compound & space group & case & method & largest screened d-shell local moment in the paramagnetic phase [μ_B] & largest instantaneous d-shell magnetic moment [μ_B] & quasiparticle mass renormalization \\
\hline
Mo3TaC2N2 & #166 & on the lattice of Zr3TaC2N2 & PBEsol+DMFT & 0.561 & 1.869 & 1.319 \\